We ran scalar-relativistic MP2 on a free pair of neutral carbon and silicon atoms (lowest electronic state found, head-on collision, by centre-of-mass energy) (remark: not checked against measurements; less sure, as one determinant describes the pair poorly) and found that its closest-approach distance at 1 eV is 1.304 Å, its closest-approach distance at 3 eV is 1.247 Å and its closest-approach distance at 10 eV is 1.114 Å.